Calculated properties

Compound  System  Functional  Remark  F 1s BE shift, initial-state part (adsorbate-free surface WF added, reference: F bonded to W in gas-phase WF6) [eV]
uncovered (111) face of iridium  F atom (in F5W; bonded to W; F-W 1.89 Å) of the adsorbed product of the step WF6 → WF5* + F*, surface coverage 0.98 nm⁻²  r2SCAN ΔSCF on r2SCAN+rVV10 geometries  not checked against measurements; the product may have lower forms  -1.99